DFT results

Crystal, Case, Method, Remark, Result
N dangling bond (backed by three Ga) with added H near the interface of Si3N4 on the polar faces of Al0.25Ga0.75N, "depth 1.0 Å in the Al0.25Ga0.75N, N-polar (000-1) face against Si3N4, interface 2", DFT-r2SCAN, one site in one model; a lower structure may be missing; not checked against measurements, "passivation reaction energy relative to H2 molecules, with the Fermi level at Al0.25Ga0.75N midgap (negative if exothermic) -1.94 eV"
gaseous MoF5(NH2)⁻, "doublet, anion of: amidopentafluoromolybdenum", ωB97X-D3(BJ), -, highest Hirshfeld-partitioned spin population at a single F center 0.06; Hirshfeld spin density on the amido ligand 0.01
third transition state in the aqueous cleavage of the Si-Si bond of SiH(OSiH3)2-SiH3 (a cluster model of silicon's native oxide) by water, "3 further explicit waters, in pure water, associative path; at this point: 2 H transfers", ωB97M-V/SMD//B3LYP-D4, -, IAO-derived charge of the silicon center 1.68 e; intrinsic atomic orbital (IAO) charge of the departing silicon -0.11 e
aqueous cleavage of the Si-O bond of Si((CH2)3NH2)(OH)2-OSiH3 (a cluster model of a low-k film or a silane's monolayer) by water, "+3 explicit H2O, pure H2O, associative", r2SCAN-D4/SMD//B3LYP-D4, this method missed its lab check, "ΔG_RC relative to isolated reactants (T = 25 °C) 0.6 kJ/mol; Gibbs energy of activation Δ‡G for TS1 measured from the isolated reactants (formation of the Si-O bond, 25 °C) 64.1 kJ/mol; Gibbs energy change from the separated reactants to the first intermediate (adduct) at 25 °C 59.3 kJ/mol; relative free energy at 25 °C of the adduct formed as the second intermediate, with the sum of the isolated reactants set to zero 49.0 kJ/mol; ΔG(TS3, Si–O cleavage) vs. separated reactants at 25 °C 58.3 kJ/mol; relative free energy of the product complex (PC) at 25 °C, with the sum of the isolated reactants set to zero 4.8 kJ/mol"